First-principles data

Q: What does r²SCAN give for a neutral N vacancy in Sc3N2 in P-3m1 (35-atom cell)?
A: The density of electronic states g(E) within roughly 0.4 eV on either side of the Fermi level is 0.465 states/eV per atom.

Task: estimate the r²SCAN+SOC result for a neutral N interstitial in Ba3SrAu4 in Im-3m (32-atom cell).
Answer: density of electronic states g(E) within roughly 0.4 eV on either side of the Fermi level 0.612 states/eV per atom

Q: What does r²SCAN give for the Mn$_\text{Ru}$ defect in ruthenium triiodide (RuI$_{3}$) in P6$_{3}$/mcm (1 in 6) (remark: doubtful: the cells may be in different spin or electronic states, so their differences needn't come from the stated change)?
A: The density of electronic states g(E) within roughly 0.4 eV on either side of the Fermi level is 0.637 states/eV per atom.

Task: estimate the DFT-LDA result for Ni$_{6}$InGaN in F-43m.
Answer: density of electronic states g(E) within roughly 0.4 eV on either side of the Fermi level 0.644 states/eV per atom

Task: estimate the DFT-LDA result for ordered Zr$_{3}$Al$_{0.5}$Ga$_{0.5}$N in Amm2.
Answer: density of electronic states g(E) within roughly 0.4 eV on either side of the Fermi level 0.624 states/eV per atom

Task: estimate the r²SCAN result for the Ga$_\text{Al}$ defect in Zr$_{2}$AlSi$_{2}$ in P-1 (1 in 6).
Answer: density of electronic states g(E) within roughly 0.4 eV on either side of the Fermi level 0.419 states/eV per atom

Task: estimate the r²SCAN result for a neutral C interstitial in Nb6PdGa in Pm-3 (32-atom cell).
Answer: density of electronic states g(E) within roughly 0.4 eV on either side of the Fermi level 0.999 states/eV per atom

Q: What does r²SCAN+D3(BJ) give for MoPt$_{9}$Cu$_{2}$ in P4/mmm?
A: The density of electronic states g(E) within roughly 0.4 eV on either side of the Fermi level is 0.903 states/eV per atom.

Task: estimate the HISS result for the Zn$_\text{Pt}$ defect in RuRh$_{2}$Pt in I4/mmm (20% Zn).
Answer: density of electronic states g(E) within roughly 0.4 eV on either side of the Fermi level 0.675 states/eV per atom

Q: What does GGA-PBEsol give for C substituting for N in Zr3GaN in Cmcm (1 in 6)?
A: The density of electronic states g(E) within roughly 0.4 eV on either side of the Fermi level is 0.620 states/eV per atom.

Q: What does optB88-vdW give for ZrTaNi2Ge4 in P4mm?
A: The density of electronic states g(E) within roughly 0.4 eV on either side of the Fermi level is 0.619 states/eV per atom.

Q: What does GGA-PBEsol give for the Cd$_\text{Ag}$ defect in AgCu$_{2}$MnSe$_{4}$ in I-42m (1 in 4)?
A: The density of electronic states g(E) within roughly 0.4 eV on either side of the Fermi level is 0.507 states/eV per atom, the spin polarisation near the Fermi level is 49.04 %, the net spin magnetisation per cell is 9.117 Bohr magnetons and the maximum local spin moment is 2.935 Bohr magnetons.